Simulation summary

According to r2SCAN+rVV10, melt-quenched amorphous Sb–Te–Se (9 at.% Sb, 54 at.% Te and 37 at.% Se) (remark: a learned potential made the glass; this method failed its lab check; its conductivities tend to be low) has a κ_AF at 600 K of 0.145 W/m-K.
According to r2SCAN+rVV10, melt-quenched amorphous Ge–Se (45 at.% Ge and 55 at.% Se) (remark: a learned potential made the glass; this method failed its lab check; its conductivities tend to be low) has a κ_AF at 100 K of 0.174 W/m-K, a κ_AF at 150 K of 0.186 W/m-K, a κ_AF at 200 K of 0.192 W/m-K, a κ_AF at 250 K of 0.195 W/m-K, a κ_AF at 400 K of 0.198 W/m-K and a κ_AF at 500 K of 0.198 W/m-K.
According to r2SCAN+rVV10, melt-quenched amorphous Hf0.7Sr0.3Ox (remark: a learned potential made the glass; this method failed its lab check; its conductivities tend to be low) has a κ_AF at 100 K of 0.382 W/m-K, a κ_AF at 150 K of 0.507 W/m-K, a κ_AF at 200 K of 0.599 W/m-K, a κ_AF at 250 K of 0.664 W/m-K, a κ_AF at 400 K of 0.766 W/m-K and a κ_AF at 500 K of 0.797 W/m-K.
According to r2SCAN+rVV10, melt-quenched amorphous silicon-nitrogen (93 at.% Si and 7 at.% N, density 2.479 g/cm³) (remark: a learned potential made the glass; this method failed its lab check; its conductivities tend to be low) has a κ_AF at 600 K of 0.845 W/m-K.
At the r2SCAN+rVV10 level, melt-quenched amorphous silicon zirconium oxynitride (Si0.76Zr0.24O1.333N0.444) (remark: a learned potential made the glass; this method failed its lab check; its conductivities tend to be low) shows a κ_AF at 600 K of 1.00 W/m-K.
At the r2SCAN+rVV10 level, an amorphous solid of 20.0% Li2O, 80.0% GeO2 by moles (remark: a learned potential made the glass; this method failed its lab check; its conductivities tend to be low) shows a κ_AF at 600 K of 0.855 W/m-K.
At the r2SCAN+rVV10 level, melt-quenched amorphous Ti0.74Nb0.2Si0.06Ox (remark: a learned potential made the glass; this method failed its lab check; its conductivities tend to be low) shows a κ_AF at 100 K of 0.493 W/m-K, a κ_AF at 150 K of 0.715 W/m-K, a κ_AF at 200 K of 0.877 W/m-K, a κ_AF at 250 K of 0.993 W/m-K, a κ_AF at 400 K of 1.19 W/m-K and a κ_AF at 500 K of 1.25 W/m-K.
According to r2SCAN+rVV10, melt-quenched amorphous HfTaOx (Hf:Ta = 83:17) (remark: a learned potential made the glass; this method failed its lab check; its conductivities tend to be low) has a κ_AF at 100 K of 0.395 W/m-K, a κ_AF at 150 K of 0.546 W/m-K, a κ_AF at 200 K of 0.663 W/m-K, a κ_AF at 250 K of 0.750 W/m-K, a κ_AF at 400 K of 0.894 W/m-K and a κ_AF at 500 K of 0.940 W/m-K.
At the r2SCAN+rVV10 level, amorphous Hf64Al36 oxide (remark: a learned potential made the glass; this method failed its lab check; its conductivities tend to be low) shows a κ_AF at 600 K of 1.05 W/m-K.
According to r2SCAN+rVV10, amorphous P10As5Te50S35 (remark: a learned potential made the glass; this method failed its lab check; its conductivities tend to be low) has a κ_AF at 100 K of 0.125 W/m-K, a κ_AF at 150 K of 0.131 W/m-K, a κ_AF at 200 K of 0.133 W/m-K, a κ_AF at 250 K of 0.134 W/m-K, a κ_AF at 400 K of 0.136 W/m-K and a κ_AF at 500 K of 0.136 W/m-K.
At the r2SCAN+rVV10 level, melt-quenched amorphous TeO2-WO3-Na2O-Nb2O5 (19 mol% WO3, 7 mol% Na2O and 4 mol% Nb2O5, balance TeO2) (remark: a learned potential made the glass; this method failed its lab check; its conductivities tend to be low) shows a κ_AF at 100 K of 0.287 W/m-K, a κ_AF at 150 K of 0.370 W/m-K, a κ_AF at 200 K of 0.428 W/m-K, a κ_AF at 250 K of 0.470 W/m-K, a κ_AF at 400 K of 0.540 W/m-K and a κ_AF at 500 K of 0.563 W/m-K.
At the r2SCAN+rVV10 level, melt-quenched amorphous Al0.29Ti0.27Zr0.25Hf0.19Ox (remark: a learned potential made the glass; this method failed its lab check; its conductivities tend to be low) shows a κ_AF at 600 K of 1.23 W/m-K.